LaAu3B [Pm-3m] by DFT-HSE06 → enthalpy of formation -0.26 eV atom⁻¹
Ga2TeSe [R-3m] by optB86b-vdW (remark: doubtful: it includes the strain energy of another functional's geometry) → enthalpy of formation -0.29 eV atom⁻¹
NaClF2 [P63/mmc] by DFT-HSE06 → enthalpy of formation -1.63 eV atom⁻¹
ScGa3InN5 [Imm2] by DFT-HSE06 → enthalpy of formation -0.34 eV atom⁻¹